Computed values

crystal, symmetry, method, GH [GPa], isotropic Young's modulus in the Voigt–Reuss–Hill (VRH) scheme [GPa], c11 [GPa], c12 [GPa], c13 [GPa], c33 [GPa]
RhTeBr, P3m1, PET-OMat-S+D3(BJ) (machine-learned potential), 16.48, 43.05, 86.76, 36.72, 21.06, 38.00